Computed values

the aqueous cleavage of the Si-O bond of Si(OSiH3)F2-OSiH3 (a cluster model of SiO2) by HF with HCl, 3 further explicit waters, etchant at 1 mol/L, its parts already together, associative path
functional: ωB97M-V/C-PCM//B3LYP-D4
remark: this method missed its lab check; the change with temperature is unreliable
log10 of the reaction rate per bond in 1/s from the Eyring equation at 80 °C with the preassociated etchant complex at 1 M: 2.2

ordered Hf0.5Zr0.5O2 (Pc), carbon substituting for oxygen (CO), polar orthorhombic phase, Hf and Zr in alternate (001) planes, charge +3, spin 1/2, on the O site with 2 Hf and 2 Zr at a mean 2.19 Å, about C1 symmetry, nucleus: Hf with 7 O at 2.03 to 2.25 Å, 3.2 Å from the atom with the most spin
functional: DD-PBE0 on HSE06 geometries
Voronoi atomic spin population ρ: 0.012 electrons

clean ruthenium (0001) surface, reaction HCOOH → O2CH* + H* (by O-H scission), surface cell area 1.01 nm²
functional: r2SCAN+rVV10
remark: this method missed its lab check on barriers
Ea from the adsorbed state: 0.33 eV
saddle-point energy relative to the isolated reactants: -0.67 eV

the reaction CH2CHCHC* → CHCHCHC* + H* on Si-terminated hexagonal MoSi2(10-11)
functional: harmonic transition-state theory on r2SCAN+rVV10//rev-vdW-DF2
remark: the same calculation in rev-vdW-DF2 missed its lab check on barriers; the barrier may be too low, as DFT didn't follow the whole path
log10(k1/s⁻¹), forward step, T = 200 °C: 4.1
log10(k1/s⁻¹), forward step, T = 300 °C: 5.7
log10(k1/s⁻¹), forward step, T = 400 °C: 6.7
base-10 logarithm of the per-site reverse rate constant in s⁻¹ at 300 °C and unit coverages: 3.6

aqueous conversion of [CrCl(H2O)4]⁺ (square pyramidal, quintet) to [CrCl(H2O)5]⁺ (octahedral, quintet), water gained or lost referenced to the liquid
functional: r2SCAN-D4/SMD//B3LYP-D4 with no outer waters
remark: not checked against measurements
ΔG⦵ at 25 °C: 5.5 kJ mol⁻¹

In2O3 in the amorphous state, O atom (neighbours In at 2.09 Å (which has 6 O), In at 2.09 Å (5 O), In at 2.23 Å (5 O); 3.59 Å from the defect) at an O vacancy (charge +2; the missing O was bonded to 3 In; nearest metals In at 2.5 Å, In at 2.9 Å, In at 3.2 Å, In at 3.6 Å and In at 3.8 Å), 1 eV broadening, energies calibrated against the measured ZnO peak
functional: r2SCAN with half a core hole
remark: such values missed their lab check; a learned potential made the glass; includes a lasting rearrangement of the glass
O K-edge absorption onset at a cross section of 0.25 Mb: 531.06 eV
E_centroid (O K-edge XAS, 528–548 eV): 538.22 eV
energy position of peak 1 of 4 in the O K-edge X-ray absorption near-edge structure: 532.9 eV
O K-edge NEXAFS peak energy (2nd peak out of 4): 537.5 eV
photon energy at the 3rd of 4 O K-edge absorption maxima: 540.0 eV
O K-edge XAS peak position (4th of 4 peaks): 545.0 eV

gallium phosphide (GaP), chlorine substituting for phosphorus (ClP), energetically preferred configuration in each charge state
functional: DD-r2SCAN
remark: not checked against measurements
algebraically smallest eigenvalue of Pij, the elastic dipole tensor, in the 0 charge state (positive if the crystal expands): -8.1 eV
median of the three elastic dipole tensor eigenvalues for the defect with charge 0 (positive when the crystal tends to expand): 5.5 eV
largest eigenvalue of the defect force-dipole tensor at charge 0 (positive when the defect expands the lattice): 10.9 eV

an adatom of Sb on free-standing monolayer 1T-HfS2
functional: r2SCAN+rVV10
remark: a further charge may be stable
stable charge state at midgap Fermi level: 1 e